Q: What does DFT (LDA) give for Ba4HfSnPb2O12 (space group I4/mmm) (remark: doubtful: it includes the strain energy of another functional's geometry)?
A: The energy of mixing from Ba2HfPbO6 and Ba2SnPbO6 in the P4/mmm structure is -8.418 meV/atom.